At the rev-vdW-DF2 level, the reaction MoCp2Cl2* → Mo(cyclo[CCHCHCHCH])CpCl2* + H* on Mo(110) precovered with 11.4 O per nm² (in-plane cell area 1.75 nm²) (remark: this method missed its lab check on clean surfaces' barriers; the layer has a lower arrangement that the search missed; the layer rearranges into a higher form than its reference, and a lower one may exist; any barrier to entering the layer is left out) shows an Ea,app (from the gas-phase reactant) of -1.26 eV.
At the HSE level, a Si dangling bond (backed by two Si and one O) with As in place of the Si near the interface of SiO2 on Si0.75Ge0.25(001) strained to Si (in the Si0.75Ge0.25, 0.8 Å away from interface 2) (remark: one site in one model; one charge is only metastable; this method missed its lab check) shows a (0/-1) charge transition level above the VBM of Si0.75Ge0.25 of 1.99 eV, a (0/-2) charge transition level above the VBM of Si0.75Ge0.25 of 1.65 eV and a (-1/-2) charge transition level above the VBM of Si0.75Ge0.25 of 1.30 eV.
At the binary-encounter-Bethe (BEB) theory on G0W0 levels//ωB97X-D3(BJ) level, gaseous Ge(SMe)4 (name: tetrakis(methanethiolato)germane) (remark: not checked against measurements) shows an electron ionization (EI) cross-section peak energy of 63 eV.
At the harmonic transition-state theory on RPBE//rev-vdW-DF2 level, the reaction WO2Cl2* + AlH2* → AlH2Cl* + WO2Cl* on W(110) (remark: a pose with a barely broken bond is lower; an earlier saddle may be higher) shows a log10(kf/s⁻¹) at 200 °C, per site at unit coverages of 12.0, a log10(kf/s⁻¹) at 300 °C, per site at unit coverages of 12.0 and a log10(kf/s⁻¹) at 400 °C, per site at unit coverages of 12.0.
According to GGA-PBEsol, the band of the C-H stretch of CH3 bonded to Si (the higher in wavenumber of 2 such; one mode per cell) at the reacting site after the step SiMe3Cl → SiMe3* + Cl* on bare α-Al2O3(0001) (1.4 nm² cell) (remark: other bonds also changed, which the equation doesn't show; the product may have lower forms) has an average length of the stretching bonds of 1.108 Å.
According to PBE0-D3(BJ)//ωB97X-D3(BJ), an intermediate of the gas-phase silylation Ir(acac)(cod) + SiH2Cl2 → Ir(SiHCl2)(cod) + Hacac (singlet, whose only reacting bonds are the old Ir-O and the new Ir-Si; Hacac: acetylacetone (enol), acac: acetylacetonate, cod: 1,5-cyclooctadiene) (remark: not checked against measurements) has a H − H(separated reactants) at 298 K of -74.6 kJ/mol.
According to PBEsol on HSE06 geometries, S on O's site in MgO [Fm-3m] (charge +3, spin 1/2, about C1 symmetry, nucleus: S with 1 O at 1.69 Å and 6 Mg at 2.20 to 2.74 Å, part of the defect and with the most spin) (remark: this charge is never the stable one; the isotropic part lacks core polarization) has an isotropic hyperfine parameter a for ³³S of 19.1 MHz and a ³³S axial hyperfine coupling constant b (where A∥ = a + 2b) of 39.2 MHz.
At the PBE0-D3(BJ)/SMD//B3LYP-D4 level, the hydrolysis of the Si–F bond of Si(OH)3-F in water (with 1 more explicit water, in pure H2O, adduct-forming associative path) (remark: this method missed its lab check) shows a Gibbs free energy barrier at 25 °C (largest rise from the reactants or any preceding minimum) of 95.1 kJ/mol and a base-10 logarithm of the per-bond Eyring rate (s⁻¹) in neat water at 25 °C of -3.9.